At the r2SCAN+rVV10 level, 197Au Mössbauer spectroscopy of AuRbH [Cmmm, orthorhombic] shows a gold quadrupole splitting Δ of -9.80 mm/s, a principal component of the electric field gradient at the gold site of -92.2 ×10²¹ V/m² and a (V_xx − V_yy)/V_zz at the Au site of 0.11.

At the r2SCAN+rVV10 level, 197Au Mössbauer spectroscopy of AuCl [P42/ncm, tetragonal] shows a gold quadrupole splitting Δ of -2.90 mm/s, a principal component of the electric field gradient at the gold site of -26.6 ×10²¹ V/m² and a (V_xx − V_yy)/V_zz at the Au site of 0.40.